Computed values

With HSE06, we obtain for Ba₂LuZrO₆ (space group C2/m) a formation energy of -3.04 eV per atom. With r2SCAN+SOC, we obtain for rock-salt cesium fluoride ((001) in-plane biaxial strain of +0.75%) a computed band-gap energy of 6.02 eV. When unstrained CsF (Fm-3m) is measured, the band gap is 10.0 eV. With r2SCAN+rVV10, we obtain for Mo₄Se₃ (space group R3̄m) a theoretical density of 8.472 g/cm^3, an average nearest-neighbor distance ⟨d_NN⟩ of 2.512 angstrom, an a-axis lattice constant of 3.172 angstrom, a unit cell dimension c of 41.88 angstrom and an average distance from the Mo site to its first coordination shell of 2.543 angstrom. With r2SCAN, we obtain for TiNbAlC (space group P3̄m1) a V/N of 14.2 Å^3/atom. Calculations on potassium hexafluorotantalate (KTaF₆) (space group Fm3̄m) with LDA yield a wavenumber of the lowest-lying optical phonon at the Brillouin zone centre (negative if imaginary) of 12.36 cm⁻¹. With HISS, we obtain for Cs2RbCdF6 (space group C2/m) an electronic density of states near the Fermi level (within about 0.2 eV) of 0.533 states/eV per atom. Calculations on bismuth oxytelluride (Bi₂O₂Te) (space group I4/mmm) ((001) in-plane biaxial strain of +0.8%) with r2SCAN yield a strain component in the direction normal to (001) of -0.671 %. Calculations on Y₂NiZnSi₂ (space group Pmm2) with r2SCAN yield an electronic density of states near the Fermi level (within about 0.2 eV) of 0.527 states/eV per atom, a direction-averaged Drude plasma frequency of 3.849 eV and a mean ρ_0 × λ over crystal directions of 15.94 10⁻¹⁶ Ω m². With PBEsol, we obtain for Pb2CGe (space group Fmm2) a wavenumber of the lowest-lying optical phonon at the Brillouin zone centre (negative if imaginary) of 39.83 cm⁻¹. With r2SCAN, we obtain for Lu₂HfZrN₂O₄ (space group C2) a wavenumber of the lowest-lying optical phonon at the Brillouin zone centre (negative if imaginary) of 52.02 cm⁻¹, an average ε_∞ of 5.483 and a long-wavelength index of refraction (isotropic average) of 2.342. With PBEsol, we obtain for CaMgC₃ (space group Pmn2₁) a harmonic mean of the directional hole effective masses of 1.284 m0, a G_H of 27.29 GPa, a Hill-averaged Young's modulus of 72.98 GPa, a highest zone-center phonon frequency of the computed cell of 1763 cm⁻¹, a Voigt-Reuss-Hill Poisson ratio ν_VRH of 0.337 and a polycrystalline longitudinal elastic wave velocity v_l of 6.917 km s⁻¹. With PBEsol, we obtain for Lu₄NbV₃Si₄ (space group I4̄2m) a wavenumber of the lowest-lying optical phonon at the Brillouin zone centre (negative if imaginary) of 82.81 cm⁻¹. With RS-DDH, we obtain for HfZr₂C₃ (space group P3m1) ((0001) in-plane biaxial strain of -1.6%) a computed band-gap energy of 0.69 eV. Calculations on CuAg₄In₃ (space group P6̄m2) (fixed AuAg₄In₃ cell) with AM05 (remark: doubtful) yield an electronic density of states near the Fermi level (within about 0.2 eV) of 0.383 states/eV per atom. Calculations on HfTiMoCu (space group P4mm) with HSE06 yield a V/N of 16.5 Å^3/atom. Calculations on Y₃Ni₂Ag (space group P4/mmm) with r2SCAN (remark: without LO-TO splitting) yield a highest Γ-point phonon frequency of 182 cm⁻¹. With MS2, we obtain for Lu₂SiSe (space group P4/mmm) an electronic density of states near the Fermi level (within about 0.2 eV) of 0.186 states/eV per atom and an avg. Fermi velocity v_F of 5.824 10⁵ m/s. Calculations on CdGa₄Sb₄Te (space group R3m) (fixed CdGa₄Bi₄Te cell) with PET-OMat-S+D3(BJ) (machine-learned potential) yield a wavenumber of the lowest-lying optical phonon at the Brillouin zone centre (negative if imaginary) of 27.34 cm⁻¹. With PBEsol+SOC, we obtain for Ti₄CoAg (space group P4/mmm) an electronic density of states near the Fermi level (within about 0.2 eV) of 0.668 states/eV per atom, a largest on-site spin moment of 0.517 μB and a magnitude of the largest atomic orbital magnetic moment of 0.019 μB. With PBEsol, we obtain for LaIrIn₃ (space group I4mm) an elastic constant C33 of 106.5 GPa, an elastic constant C44 of 24.51 GPa, a Voigt-Reuss-Hill Poisson ratio ν_VRH of 0.374, a polycrystalline longitudinal elastic wave velocity v_l of 3.410 km s⁻¹, an aggregate shear-wave velocity V_S of 1.528 km s⁻¹ and an elastic-constant Debye temperature T_D of 178.2 K. Calculations on VMo₂ (space group I4/mmm) with HSE06 yield a V/N of 14.5 Å^3/atom. Calculations on magnesium boron nitride (Mg₃BN₃) (space group P6₃/m) with r2SCAN yield a harmonic mean of the directional hole effective masses of 1.912 m0 and a structural energy difference relative to the P4/mmm form of -25.36 meV/atom. Calculations on ordered Al₀.₅In₀.₅N (space group P4̄m2) with PBEsol0 (remark: doubtful: it includes the strain energy of another functional's geometry) yield a mixing energy relative to AlN and InN in the F4̄3m structure of 56.53 meV/atom. With LDA, we obtain for AlB₃P₂Sb₂ (space group Cmm2) an electronic density of states near the Fermi level (within about 0.2 eV) of 0.044 states/eV per atom.